Calculated properties

* GeV2Br6 (space group C2/m): r2SCAN+U+rVV10 electron mass (along b) 0.43 m_e, electron mass (along a) 1.4 m_e, electron mass (normal to the ab plane) 3.0 m_e
* Cu2Mg3Cl8 (space group C2/m): r2SCAN+rVV10 electron mass (along b) 0.37 m_e, electron mass (at 7° from c) 0.47 m_e, electron mass (at 7° from the normal to the bc plane) 0.66 m_e
* Ba2MnB6O12 (space group R-3): r2SCAN+U electron mass (in the ab plane) 0.64 m_e, electron mass (along c) 0.41 m_e
* CrTiAsO6 (space group P-31c): r2SCAN+U electron mass (in the ab plane) 3.7 m_e, electron mass (along c) 2.9 m_e
* Na2AmIO6 (space group R-3): DFT-r2SCAN electron mass (in the ab plane) 5.5 m_e, electron mass (along c) 4.1 m_e
* KLi2Sc3S6 (space group C2/m): DFT-r2SCAN electron mass (along b) 0.48 m_e, electron mass (normal to the ab plane) 0.77 m_e, electron mass (along a) 1.5 m_e
* SnSbF5 (space group Pbcm): r2SCAN+rVV10 electron mass (along a) 1.3 m_e, electron mass (along b) 1.4 m_e, electron mass (along c) 1.5 m_e
* C9H14N2O2S2 (space group P-1): r2SCAN+rVV10 electron mass (at 15° from the normal to the bc plane) 1.7 m_e, electron mass (at 15° from b) 3.1 m_e
* In2SiS3 (space group P-1): r2SCAN+rVV10 electron mass (at 26° from the normal to the ab plane) 0.21 m_e, electron mass (at 16° from b) 0.69 m_e, electron mass (at 26° from a) 3.5 m_e
* Mn3Fe2O8 (space group C2/m): r2SCAN+U electron mass (at 23° from the normal to the ab plane) 1.4 m_e, electron mass (along b) 1.4 m_e, electron mass (along [10−1]) 1.6 m_e
* Rb3TlW2S8 (space group P-3m1): r2SCAN+rVV10 electron mass (in the ab plane) 1.1 m_e, electron mass (along c) 1.4 m_e
* CaMgB14 (space group Imma): DFT-r2SCAN electron mass (along b) 0.29 m_e, electron mass (along c) 0.32 m_e, electron mass (along a) 0.45 m_e
* lithium strontium phosphate (space group P6_1): DFT-r2SCAN electron mass (in the ab plane) 0.57 m_e, electron mass (along c) 0.56 m_e
* KHoS2 (space group R-3m): r2SCAN+rVV10 electron mass (in the ab plane) 0.48 m_e, electron mass (along c) 0.70 m_e
* Cs3TlIn2Br6 (space group C2/m): r2SCAN+rVV10 electron mass (along a) 0.43 m_e, electron mass (along b) 0.43 m_e, electron mass (normal to the ab plane) 0.72 m_e
* NaAg2SbS4 (space group I-42m): r2SCAN+rVV10 electron mass (in the ab plane) 0.28 m_e, electron mass (along c) 0.22 m_e
* Cu2MnSiTe4 (space group I-42m): r2SCAN+rVV10 electron mass (in the ab plane) 1.4 m_e, electron mass (along c) 2.3 m_e
* TbAc2InO6 (space group P2_1/c): DFT-r2SCAN electron mass (along b) 0.36 m_e, electron mass (at 11° from the normal to the bc plane) 0.37 m_e, electron mass (at 11° from c) 0.38 m_e
* KCeGaS4 (space group P2_1/m): r2SCAN+rVV10 electron mass (along a) 18 m_e, electron mass (along b) 32 m_e
* Cs2Sc2ZrTe6 (space group C2/m): r2SCAN+rVV10 electron mass (along b) 0.46 m_e, electron mass (at 3° from a) 0.58 m_e, electron mass (at 3° from the normal to the ab plane) 2.0 m_e
* BaAgCrTe3 (space group P2_1/m): r2SCAN+rVV10 electron mass (along b) 0.52 m_e, electron mass (along c) 0.68 m_e, electron mass (normal to the bc plane) 23 m_e
* Hg2Pt3O8 (space group R-3m): DFT-r2SCAN electron mass (in the ab plane) 0.40 m_e, electron mass (along c) 0.45 m_e
* LaPTe (space group Pnma): r2SCAN+rVV10 electron mass (along a) 0.50 m_e, electron mass (along b) 0.73 m_e, electron mass (along c) 16 m_e
* Rb2LiRh3F12 (space group R-3m): DFT-r2SCAN electron mass (in the ab plane) 5.6 m_e